Computed values

formula; symmetry; theory; average volume per atom [A^3/atom]
AuAgIn; No. 129; r2SCAN+SOC; 19.2